DFT results

We ran GGA-PBEsol on silver copper lead telluride (Ag2CuPbTe4) (I-42m) and found that its elastic stiffness constant C33 is 57.56 GPa, its elastic stiffness constant C44 is 16.94 GPa, its VRH Poisson's ratio is 0.398, its longitudinal sound velocity v_l (polycrystalline) is 3.057 km/s, its v_t (polycrystal) is 1.259 km/s and its θ_D^el is 135.6 K.
When hexagonal InGaO3 (P63/mmc) (-2.25% uniaxial strain along [11-20]) is calculated with GGA-PBEsol, the lowest zone-center optical phonon frequency (negative if imaginary) is 80.85 cm⁻¹, the mean electronic dielectric constant ε_∞ is 4.578 and the zero-frequency electronic refractive index (directional average) is 2.140.
When Br2ClNbO (C2) (uniaxial [100] strain of -2.4%) is calculated with LDA, the calculated minimum direct band gap is 1.962 eV.
We ran LDA on strontium tin selenide (Sr2SnSe3) (P-3m1) and found that its hole effective mass (harmonic mean over directions) is 0.398 mₑ.